AM05 predicts that Pb substituting for Al (next to 6 Al, 2 Cu and 6 Ru) in Ru₅CuAl₆ (space group C2/m, monoclinic) (sublattice concentration 1/12) has a DOS within ~0.4 eV of EF of 0.519 states/eV per atom.
PET-OMat-S (machine-learned potential) predicts that SrAu₆Ge(112̄0) (space group R3̄m, rhombohedral) (thickness t = 6.9 Å) has a surface energy σ of 0.60 J m-2.
r2SCAN meta-GGA predicts that a neutral C-on-N antisite (site 2 of 3) in Hf2Mo4CN5 (space group C2) (36-atom cell, from the pure elements) has an E_form of 1.33 eV.
r2SCAN+rVV10 predicts that Hf₂NiCu₃Al₂(112̄0) (space group P3m1, trigonal) (thickness t = 10.4 Å) has an electron work function of 4.64 eV.